Calculated properties

GGA-PBEsol run on zirconium tin selenide (Zr4SnSe10), sheet finished: electron affinity = 5.40 eV
r2SCAN+D3(BJ) run on titanium bismuth nitride (Ti6Bi2N) in P-3m1, no. 164, neutral Bi self-interstitial, 27-atom host supercell finished: DOS within ~0.4 eV of E_F = 0.762 states/eV per atom
r²SCAN run on hafnium niobium titanium oxide (HfNb2TiO8) in Imm2, no. 44, (010) surface, 10.1 Å thick layer (remark: doubtful: a label or description may not fit the structure that was computed) finished: γ_surf = 0.79 J m-2
SevenNet-l3i5 (machine-learned potential) run on ZrIr2Cu in P4/mmm, neutral Zr vacancy, 32-atom cell, from the pure elements finished: defect formation energy = 4.62 eV
r2SCAN+rVV10 run on melilite-type FeBa2Ge2O7, Ga incorporated on the Ge sublattice, sublattice concentration 1/8 finished: M_tot per cell = 17 μ_B, maximum local spin moment = 3.571 μ_B
r²SCAN run on titanium silver sulfide (Ti3Ag3S8) in R-3m, no. 166, Sn incorporated on the Ti sublattice, sublattice concentration 1/6 finished: substitutional energy = 3.11 eV
HSE run on InAl2As3 in Cc, Ga substituting for In, 1 in 8 finished: theoretical max. energy gap near E_F = 2.003 eV, theoretical energy gap between occupied and unoccupied states = 2.003 eV
r²SCAN run on Lu2MoO6 in I-42m, (101) surface, 11.6 Å film finished: IP = 6.63 eV
LDA run on Rh4Co in C2/m finished: magnetic moment per atom = 0.38 Bohr magnetons per atom
GGA-PBEsol run on Hf5AlPb2, (101) film, about 7 Å thick, with Ge for the outermost Pb finished: nearest-neighbor distance averaged over all atoms = 2.830 Å, thickness t measured between outermost atomic centres = 6.226 Å, d_NN between a substituted site and the rest of the film = 2.757 Å
r2SCAN+D3(BJ) run on RhTeBr in C2/m, no. 12 finished: theoretical bandgap = 0.77 eV
HSE run on ZrIrPt2 intermetallic in P4/mmm, no. 123, neutral vacancy on the Pt sublattice, 32-atom host supercell finished: DOS within ~0.4 eV of E_F = 0.420 states/eV per atom